Simulation summary

| crystal | functional | work of separation (WoS) [J m-2] | shortest nearest-neighbor distance across the interface [Å] | contact potential difference Φ(HfB₁₂) − Φ(ZrS) [eV] |
|---|---|---|---|---|
| tetragonal ZrS(001) with a cubic HfB₁₂(100) overlayer | r2SCAN+rVV10 | 2.08 | 2.04 | 1.27 |